First-principles data

Sr2LaRh4Sb3 (strontium lanthanum rhodium antimonide) (P-4m2), neutral antimony vacancy defect (4-fold site), 30-atom cell, from the pure elements; PBEsol; formation energy: 3.19 eV
Nb5WC3N3 (P3m1), substitutional oxygen on the nitrogen site (site 2 of 3), 1 in 12; HSE06; substitution energy: -0.78 eV
AgHg2BSe4 (I-4), substitutional antimony on the mercury site (site 1 of 2), 1 in 8; r²SCAN; lattice constant a: 5.918 Å; lattice constant c: 11.28 Å; mean distance from the doped site to its 4 nearest neighbours: 2.796 Å; change in volume per atom: 2.300 %
GaB3P4 (Amm2); r2SCAN-L; volume: 14.5 Å³ per atom